First-principles data

r2SCAN shifted to the HSE06 gap run on AgCrS2 in P6_3/mmc finished: n(E ⊥ c) at 589 nm = 3.13, refractive index nc at 589 nm = 3.18
r2SCAN shifted to the HSE06 gap run on Na4Pa3NbN8 in R-3m finished: n(E ⊥ c) at 589 nm = 3.00, refractive index nc at 589 nm = 2.32
r2SCAN shifted to the HSE06 gap run on InGaMoO6 in P42nm finished: n(E ⊥ c) at 589 nm = 2.48, refractive index nc at 589 nm = 2.52
r2SCAN shifted to the HSE06 gap run on K2RhF8 in C2/m finished: nb(589 nm) = 1.58, refractive index at 589 nm for light polarized at 12° to a = 1.65, index of refraction at 589 nm for light polarized 37° from the c-axis = 1.73
r2SCAN+rVV10 shifted to the HSE06 gap run on C4H10N2O10Zn in C2/c finished: nb(589 nm) = 1.57, refractive index at 589 nm for light polarized at 20° to a = 1.62, index of refraction at 589 nm for light polarized 19° from the c-axis = 1.68
r2SCAN shifted to the HSE06 gap run on Cs3SrCu2(SCN)7 in I-42m finished: n(E ⊥ c) at 589 nm = 1.96, refractive index nc at 589 nm = 1.78; vs lab value: Cs3SrCu2(SCN)7 (tetragonal): refractive index 1.8525 (single crystal, at 589 nm, in the basal plane), refractive index 1.6982 (single crystal, at 589 nm, along c)
r2SCAN+rVV10 shifted to the HSE06 gap run on Bi2HfS5 in Cmcm finished: RI at 589 nm (along a) = 3.81, nb(589 nm) = 3.35, refractive index nc at 589 nm = 3.91
r2SCAN+rVV10 shifted to the HSE06 gap run on CsCrGeTe3 in P2_1/m finished: nb(589 nm) = 2.95, index of refraction at 589 nm for light polarized 10° from the c-axis = 3.18, refractive index at 589 nm for light polarized at 34° to a = 3.59
r2SCAN shifted to the HSE06 gap run on Ca3Sc2NpN6 in C2/m finished: RI (λ = 589 nm, ⊥ ab plane) = 2.63, nb(589 nm) = 2.81, RI at 589 nm (along a) = 2.82
r2SCAN+rVV10 shifted to the HSE06 gap run on CaSeO4·2H2O in C2/c finished: index of refraction at 589 nm for light polarized 40° from the c-axis = 1.62, nb(589 nm) = 1.62, refractive index at 589 nm for light polarized at 13° to a = 1.64
r2SCAN shifted to the HSE06 gap run on LaAlUO6 in P-31c finished: n(E ⊥ c) at 589 nm = 2.07, refractive index nc at 589 nm = 1.98
r2SCAN shifted to the HSE06 gap run on NpHfN2Te in P2_1/m finished: refractive index at 589 nm for light polarized at 24° to a = 3.35, refractive index at 589 nm in a direction 15° from the b axis = 3.63, index of refraction at 589 nm for light polarized 4° from the c-axis = 3.77
r2SCAN shifted to the HSE06 gap run on K2GeF8 in C2/m finished: nb(589 nm) = 1.35, index of refraction at 589 nm for light polarized 7° from the c-axis = 1.35, refractive index nearly perpendicular to (100) at a wavelength of 589 nm = 1.48
r2SCAN shifted to the HSE06 gap run on Rb2BiMg3F12 in R-3m finished: n(E ⊥ c) at 589 nm = 1.53, refractive index nc at 589 nm = 1.52
r2SCAN+rVV10 shifted to the HSE06 gap run on C12H12BiI3N2 in P-1 finished: refractive index at 589 nm for light polarized at 42° to a = 1.99, index of refraction at 589 nm for light polarized 15° from the c-axis = 2.06, refractive index at 589 nm for light polarized at 48° to a = 2.23
r2SCAN+rVV10 shifted to the HSE06 gap run on CsPaSe2Cl in P2_1/m finished: index of refraction at 589 nm for light polarized 13° from the c-axis = 1.98, refractive index at 589 nm for light polarized at 25° to a = 2.11, nb(589 nm) = 2.25
r2SCAN shifted to the HSE06 gap run on Ca3Pb(CO3)4 in R32 finished: n(E ⊥ c) at 589 nm = 1.78, refractive index nc at 589 nm = 1.60
r2SCAN+U shifted to the HSE06 gap run on Li3MnAsO6 in C2 finished: RI (λ = 589 nm, ⊥ ab plane) = 1.94, nb(589 nm) = 2.13, RI at 589 nm (along a) = 2.14
r2SCAN+rVV10 shifted to the HSE06 gap run on Tl2CdGeO4 in Pmn21 finished: RI at 589 nm (along a) = 2.54, nb(589 nm) = 2.25, refractive index nc at 589 nm = 2.30
r2SCAN shifted to the HSE06 gap run on CdPdTeO6 in P-31c finished: n(E ⊥ c) at 589 nm = 2.48, refractive index nc at 589 nm = 2.19
r2SCAN shifted to the HSE06 gap run on YVS3 in Pnma finished: RI at 589 nm (along a) = 2.23, nb(589 nm) = 2.51, refractive index nc at 589 nm = 2.35
r2SCAN+U shifted to the HSE06 gap run on LiFeAlF6 in P42nm finished: n(E ⊥ c) at 589 nm = 1.45, refractive index nc at 589 nm = 1.46
r2SCAN+rVV10 shifted to the HSE06 gap run on AgAlSe2 in P42/m finished: n(E ⊥ c) at 589 nm = 2.31, refractive index nc at 589 nm = 2.37; vs lab value: AgAlSe2 (chalcopyrite, I-42d): refractive index 2.47
r2SCAN+U shifted to the HSE06 gap run on Li5NiSi2O8 in C2 finished: refractive index at 589 nm for light polarized at 36° to a = 1.76, index of refraction at 589 nm for light polarized 35° from the c-axis = 1.89, nb(589 nm) = 1.94